A (100) film of Pt8Al (about 8 Å thick ({110} on the underlying cubic axes), with Ni for the outermost Pt) was studied in DFT (PBEsol), where its avg. NN distance r_NN equals 2.494 Å, its distance between the outermost atomic planes equals 6.313 Å and its nearest-neighbour distance from a substitution site to the rest of the slab equals 2.432 Å. P substituting for Te in wurtzite ZnTe (space group P63mc) (1 in 18) was studied in r2SCAN meta-GGA, where its energy of substitution equals 1.22 eV. Vac_V (q = 0) in vanadium(II) sulfide (space group No. 187) (36 atoms/cell) was studied in r2SCAN meta-GGA, where its average displacement of first-nearest-neighbor atoms away from the defect site equals -0.002 Å and its maximum displacement of a host atom from its unrelaxed position equals 0.034 Å. The (11-20) facet of EuCdPb (space group No. 186) (7.5 Å thin film) was studied in r2SCAN meta-GGA, where its D(E) averaged from about 0.2 eV below to about 0.2 eV above E_F equals 1.242 states/eV per atom, its spin polarization near the Fermi level equals 73.70 % and its highest spin magnetic moment among all atomic sites equals 6.588 μ_B. An isolated sheet of AuCoF6 (space group No. 2) (1 ML) was studied in r2SCAN meta-GGA (remark: doubtful: it includes the strain energy of another functional's geometry), where its formation energy per atom equals -1.61 eV atom⁻¹. Ta6FeIr (space group No. 200) was studied in DFT (PBEsol), where its formation energy per atom equals -0.28 eV atom⁻¹. Within HSE06 hybrid DFT, Mn_Ti (q = 0) in InMnTiS3 (space group No. 63) (36 atoms/cell) (remark: not the ground state; doubtful) is found to have a total spin moment per cell of 29.22 μ_B and a highest spin magnetic moment among all atomic sites of 4.477 μ_B. Within DFT-LDA, the (001) facet of Zr2MoSi6 (space group No. 21) (6.7 Å thin film) is found to have a D(E) averaged from about 0.2 eV below to about 0.2 eV above E_F of 0.635 states/eV per atom.